Computed values

The V(Ge)–V(O) pair in α-quartz germanium oxide (charge state -2) was studied in r2SCAN meta-GGA (remark: such values missed their lab check; an unsure alignment), where its initial-state O 1s core-level shift ΔEB with respect to the perfect crystal for the atom at 3.1 Å from the defect centre equals -1.18 eV, its initial-state O 1s core-level shift ΔEB with respect to the perfect crystal for the atom at 3.5 Å from the defect centre equals -1.41 eV, its initial-state O 1s core-level shift ΔEB with respect to the perfect crystal for the atom at 3.7 Å from the defect centre equals -1.65 eV, its initial-state Ge 2p core-level shift ΔEB with respect to the perfect crystal for the atom at 4.0 Å from the defect centre equals -0.75 eV, its initial-state O 1s core-level shift ΔEB with respect to the perfect crystal for the atom at 4.5 Å from the defect centre equals -0.94 eV and its initial-state Ge 2p core-level shift ΔEB with respect to the perfect crystal for the atom at 4.5 Å from the defect centre equals -1.97 eV. Within r2SCAN meta-GGA, Coᵢ in α-aluminium oxide (charge state -1) (remark: such values missed their lab check) is found to have an initial-state O 1s core-level shift ΔEB with respect to the perfect crystal for the atom at 1.8 Å from the defect centre of -0.71 eV, an initial-state O 1s core-level shift ΔEB with respect to the perfect crystal for the atom at 1.9 Å from the defect centre of -0.79 eV, an initial-state O 1s core-level shift ΔEB with respect to the perfect crystal for the atom at 2.2 Å from the defect centre of -0.48 eV, an initial-state O 1s core-level shift ΔEB with respect to the perfect crystal for the atom at 2.5 Å from the defect centre of -0.45 eV, an initial-state O 1s core-level shift ΔEB with respect to the perfect crystal for the atom at 2.6 Å from the defect centre of -1.33 eV and an initial-state EB(defective) − EB(pristine) for O 1s, averaged over 2 atoms 2.8 Å from the defect center of -0.37 eV. Within r2SCAN meta-GGA, Ga on Hf's site next to La on Hf's site in HfZrO4 (Pc) (polar orthorhombic phase, Hf and Zr in alternate (001) planes, charge -2) (remark: such values missed their lab check) is found to have an initial-state O 1s core-level shift ΔEB with respect to the perfect crystal for the atom at 1.2 Å from the defect centre of -0.41 eV, an initial-state O 1s core-level shift ΔEB with respect to the perfect crystal for the atom at 1.8 Å from the defect centre of -0.07 eV, an initial-state O 1s core-level shift ΔEB with respect to the perfect crystal for the atom at 2.3 Å from the defect centre of -0.19 eV, an initial-state EB(defective) − EB(pristine) for O 1s, averaged over 2 atoms 2.8 Å from the defect center of -0.43 eV, an initial-state O 1s core-level shift ΔEB with respect to the perfect crystal for the atom at 2.9 Å from the defect centre of -0.33 eV and an initial-state O 1s core-level shift ΔEB with respect to the perfect crystal for the atom at 3.0 Å from the defect centre of -0.45 eV. The Ta(Hf)–Nᵢ pair in m-hafnium dioxide (0 charge state, on the oxygen site with 3 hafnium neighbors between 2.04 and 2.14 Å) was studied in r2SCAN meta-GGA (remark: such values missed their lab check), where its initial-state O 1s core-level shift ΔEB with respect to the perfect crystal for the atom at 3.2 Å from the defect centre equals -0.39 eV, its initial-state O 1s core-level shift ΔEB with respect to the perfect crystal for the atom at 3.3 Å from the defect centre equals 0.00 eV, its initial-state O 1s BE shift vs. pristine bulk (one atom at 3.4 Å from the defect center, lower-valued of 2 distinct environments there) equals -0.02 eV, its initial-state ΔEB(O 1s) w.r.t. perfect crystal (one atom at r = 3.4 Å from defect center, higher-valued of 2 site types at this r) equals 0.18 eV, its initial-state O 1s core-level shift ΔEB with respect to the perfect crystal for the atom at 3.7 Å from the defect centre equals 0.05 eV and its initial-state O 1s core-level shift ΔEB with respect to the perfect crystal for the atom at 5.7 Å from the defect centre equals -0.17 eV. Within r2SCAN meta-GGA, the Mg(Al)–N(O) pair in rhombohedral lanthanum aluminum oxide (R3̄c, rhombohedral) (charge state +2) (remark: such values missed their lab check) is found to have an initial-state O 1s core-level shift ΔEB with respect to the perfect crystal for the atom at 3.1 Å from the defect centre of 0.75 eV, an initial-state O 1s core-level shift ΔEB with respect to the perfect crystal for the atom at 3.2 Å from the defect centre of 0.62 eV, an initial-state O 1s core-level shift ΔEB with respect to the perfect crystal for the atom at 3.4 Å from the defect centre of 0.13 eV, an initial-state O 1s core-level shift ΔEB with respect to the perfect crystal for the atom at 3.6 Å from the defect centre of -0.05 eV, an initial-state O 1s core-level shift ΔEB with respect to the perfect crystal for the atom at 4.2 Å from the defect centre of 0.72 eV and an initial-state O 1s core-level shift ΔEB with respect to the perfect crystal for the atom at 4.7 Å from the defect centre of 0.42 eV. The C(O)–Ti(Zr) pair in monoclinic zirconium oxide (P2₁/c, monoclinic) (-2 charge state, on the oxygen site with 4 zirconium neighbors between 2.15 and 2.27 Å) was studied in r2SCAN meta-GGA (remark: such values missed their lab check), where its initial-state O 1s BE shift vs. pristine bulk (one atom at 3.2 Å from the defect center, lower-valued of 2 distinct environments there) equals -0.74 eV, its initial-state ΔEB(O 1s) w.r.t. perfect crystal (one atom at r = 3.2 Å from defect center, higher-valued of 2 site types at this r) equals -0.68 eV, its initial-state O 1s core-level shift ΔEB with respect to the perfect crystal for the atom at 3.4 Å from the defect centre equals -0.32 eV and its initial-state O 1s core-level shift ΔEB with respect to the perfect crystal for the atom at 3.5 Å from the defect centre equals -0.39 eV. F on O's site next to Li on Mg's site in MgO (Fm-3m) (charge 0) was studied in r2SCAN meta-GGA (remark: such values missed their lab check), where its initial-state EB(defective) − EB(pristine) for O 1s, averaged over 4 atoms 2.4 Å from the defect center equals -0.31 eV and its initial-state O 1s core-level shift ΔEB with respect to the perfect crystal for the atom at 3.2 Å from the defect centre equals -0.37 eV. Within r2SCAN meta-GGA, F on O's site next to N on O's site in cubic Sc2O3 (Ia-3) (charge 0) (remark: such values missed their lab check) is found to have an initial-state O 1s core-level shift ΔEB with respect to the perfect crystal for the atom at 2.6 Å from the defect centre of 0.04 eV, an initial-state O 1s core-level shift ΔEB with respect to the perfect crystal for the atom at 2.7 Å from the defect centre of 0.05 eV, an initial-state O 1s core-level shift ΔEB with respect to the perfect crystal for the atom at 2.8 Å from the defect centre of 0.04 eV, an initial-state O 1s core-level shift ΔEB with respect to the perfect crystal for the atom at 2.9 Å from the defect centre of -0.08 eV, an initial-state O 1s core-level shift ΔEB with respect to the perfect crystal for the atom at 3.2 Å from the defect centre of 0.04 eV and an initial-state O 1s core-level shift ΔEB with respect to the perfect crystal for the atom at 3.4 Å from the defect centre of 0.04 eV. The Al(Y)–Si(Y) pair in cubic yttrium(III) oxide (-1 charge state, at the Y site coordinated by 6 O (2.28 Å) and the one coordinated by 6 O (2.25–2.33 Å)) was studied in r2SCAN meta-GGA (remark: such values missed their lab check), where its initial-state O 1s core-level shift ΔEB with respect to the perfect crystal for the atom at 1.6 Å from the defect centre equals -0.02 eV, its initial-state O 1s core-level shift ΔEB with respect to the perfect crystal for the atom at 1.8 Å from the defect centre equals -0.95 eV, its initial-state O 1s core-level shift ΔEB with respect to the perfect crystal for the atom at 2.5 Å from the defect centre equals 0.05 eV, its initial-state O 1s core-level shift ΔEB with respect to the perfect crystal for the atom at 2.8 Å from the defect centre equals -0.02 eV, its initial-state O 1s core-level shift ΔEB with respect to the perfect crystal for the atom at 2.9 Å from the defect centre equals 0.28 eV and its initial-state O 1s core-level shift ΔEB with respect to the perfect crystal for the atom at 3.4 Å from the defect centre equals -1.05 eV. The Al(Ti)–F(O) pair in rutile titania (P4₂/mnm, tetragonal) (charge state 0) was studied in r2SCAN meta-GGA (remark: such values missed their lab check), where its initial-state O 1s core-level shift ΔEB with respect to the perfect crystal for the atom at 2.0 Å from the defect centre equals -0.21 eV, its initial-state EB(defective) − EB(pristine) for O 1s, averaged over 2 atoms 2.1 Å from the defect center equals -0.17 eV, its initial-state O 1s core-level shift ΔEB with respect to the perfect crystal for the atom at 2.2 Å from the defect centre equals -0.23 eV, its initial-state O 1s core-level shift ΔEB with respect to the perfect crystal for the atom at 2.8 Å from the defect centre equals -0.21 eV, its initial-state EB(defective) − EB(pristine) for O 1s, averaged over 3 atoms 3.0 Å from the defect center equals -0.03 eV and its initial-state O 1s core-level shift ΔEB with respect to the perfect crystal for the atom at 3.1 Å from the defect centre equals -0.03 eV. The N(O)–Liᵢ pair in β-gallia (C2/m, monoclinic) (0 charge state, on the oxygen site with 4 gallium neighbors between 1.87 and 2.07 Å) was studied in r2SCAN meta-GGA (remark: such values missed their lab check), where its initial-state O 1s core-level shift ΔEB with respect to the perfect crystal for the atom at 1.4 Å from the defect centre equals -0.12 eV, its initial-state O 1s core-level shift ΔEB with respect to the perfect crystal for the atom at 1.7 Å from the defect centre equals -0.27 eV, its initial-state O 1s core-level shift ΔEB with respect to the perfect crystal for the atom at 2.5 Å from the defect centre equals 0.14 eV, its initial-state O 1s core-level shift ΔEB with respect to the perfect crystal for the atom at 2.8 Å from the defect centre equals -0.30 eV, its initial-state O 1s core-level shift ΔEB with respect to the perfect crystal for the atom at 3.3 Å from the defect centre equals 0.25 eV and its initial-state O 1s core-level shift ΔEB with respect to the perfect crystal for the atom at 3.5 Å from the defect centre equals -0.12 eV. Within r2SCAN meta-GGA, the Y(La)–Oᵢ pair in hexagonal lanthanum(III) oxide (P3̄m1, trigonal) (0 charge state, on the 6-fold coordinated O site (O–La = 2.73 Å)) (remark: such values missed their lab check) is found to have an initial-state O 1s core-level shift ΔEB with respect to the perfect crystal for the atom at 1.2 Å from the defect centre of 2.35 eV, an initial-state O 1s core-level shift ΔEB with respect to the perfect crystal for the atom at 2.1 Å from the defect centre of -0.06 eV, an initial-state O 1s BE shift vs. pristine bulk (one atom at 2.4 Å from the defect center, lower-valued of 2 distinct environments there) of -0.03 eV, an initial-state ΔEB(O 1s) w.r.t. perfect crystal (one atom at r = 2.4 Å from defect center, higher-valued of 2 site types at this r) of 2.42 eV, an initial-state O 1s core-level shift ΔEB with respect to the perfect crystal for the atom at 2.7 Å from the defect centre of -0.02 eV and an initial-state O 1s core-level shift ΔEB with respect to the perfect crystal for the atom at 3.1 Å from the defect centre of 0.03 eV. Y on Sn's site next to Y on Sn's site in alpha-SnO (P4/nmm) (charge 0) was studied in r2SCAN meta-GGA (remark: such values missed their lab check), where its initial-state ΔEB(O 1s) w.r.t. perfect crystal (one atom at r = 4.2 Å from defect center, higher-valued of 2 site types at this r) equals -0.11 eV, its initial-state O 1s core-level shift ΔEB with respect to the perfect crystal for the atom at 4.3 Å from the defect centre equals -0.16 eV and its initial-state O 1s core-level shift ΔEB with respect to the perfect crystal for the atom at 4.9 Å from the defect centre equals -0.12 eV.